Calculated properties

| Compound | Symmetry | System | Theory | Theoretical Eg [eV] | experiment |
|---|---|---|---|---|---|
| ordered In₀.₅Al₀.₅N | P3m1, No. 156 | (112̄0) facet, 9.9 Å film | PBE+D3(BJ) | 1.04 | In0.5Al0.5N (alloy, wurtzite, P63mc): optical gap = 2.56 eV (film, sputtered on sapphire, degenerate n-type 10^20-10^21 cm-3, Burstein-Moss shifted) |
| beta-trisilicon tetranitride | - | - | hybrid DFT (HSE06) | 5.71 | Si3N4 (amorphous): band gap = 5.0 eV (stoichiometric) |
| rock-salt magnesium selenide | - | (001) facet, 16.3 Å film | DFT (PBEsol) | 1.85 | bulk MgSe (zinc blende, F-43m): band gap = 4.05 eV (300 K) |
| TaNb2WO8 | Cmm2 | - | DFT (PBE) | 0.00 | - |